Sc$_{6}$Sn$_{2}$Ge in P-62m | r2SCAN meta-GGA | plasma frequency 1.61 eV | rms Fermi velocity 2.40 ×10⁵ m/s | resistivity times mean free path 50.0 ×10⁻¹⁶ Ω m² | lowest plasma frequency 1.07 eV | highest plasma frequency 2.35 eV | resistivity times mean free path along best axis 23.4 ×10⁻¹⁶ Ω m²
Sr2CuAuAs2 in P-6m2 | r2SCAN meta-GGA | permittivity at 633 nm (ε1) 19 | permittivity at 633 nm (ε2) 6.0
LaAg$_{2}$TeO$_{6}$ in P2$_{1}$/c | r2SCAN meta-GGA | resistivity times mean free path along worst axis 399 ×10⁻¹⁶ Ω m² | spin polarisation of current -99 %
Rb7EuFe6O2(PO4)8 in P-1 | r2SCAN+U | net moment 0.3 μB per atom
CsCaErBr$_{6}$ in P312 | r2SCAN+rVV10 | energy of formation -2.2 eV per atom
rhombohedral NbCaN2 in R-3m | r2SCAN meta-GGA | unscreened plasma energy of free electrons 4.93 eV | least unscreened plasma energy over polarisations 3.65 eV | lowest plasmon 13.91 eV | interband onset 0.52 eV | sunlight absorbed by an opaque piece 56 % | daylight through a 10 nm film 58 %
CsK$_{3}$In$_{2}$Cl$_{6}$ in C2/m | r2SCAN+rVV10 | nearest neighbours (In–Cl) 2.98 Å | nearest neighbours (K–Cl) 3.03 Å | nearest neighbours (Cs–Cl) 3.36 Å
ScZr$_{3}$Al$_{8}$ in P3m1 | r2SCAN meta-GGA | nearest neighbours (Al–Al) 2.58 Å | nearest neighbours (Zr–Al) 3.09 Å | nearest neighbours (Sc–Al) 3.10 Å
ScNiSn2 in Cmcm | r2SCAN meta-GGA | electrons per atom (filled shells, Sc 3d) 1.9 | band centre from the Fermi level (filled shells, Sc 3d) -2.07 eV | electrons per atom (filled shells, Ni 3d) 9.0 | band centre from the Fermi level (filled shells, Ni 3d) -2.24 eV | electrons per atom (filled shells, Sn 5s) 1.4 | band centre from the Fermi level (filled shells, Sn 5s) -8.06 eV
La$_{3}$Ga$_{2}$Sn$_{2}$ in Immm | r2SCAN meta-GGA | electrons per atom (filled shells, Ga 4p) 2.2 | band centre from the Fermi level (filled shells, Ga 4p) -2.64 eV | electrons per atom (filled shells, Sn 5s) 1.2 | band centre from the Fermi level (filled shells, Sn 5s) -7.51 eV | electrons per atom (filled shells, Sn 5p) 2.8 | band centre from the Fermi level (filled shells, Sn 5p) -2.22 eV
Mg$_{2}$ScTaN$_{4}$ in P2/m | HSE06 hybrid DFT | calculated least direct gap 1.38 eV | calculated band gap with spin-orbit coupling 1.38 eV | calculated least direct gap with spin-orbit coupling 1.38 eV
LiSr$_{2}$LaTe$_{4}$ in P2/m | HSE06 hybrid DFT | calculated band gap 1.6 eV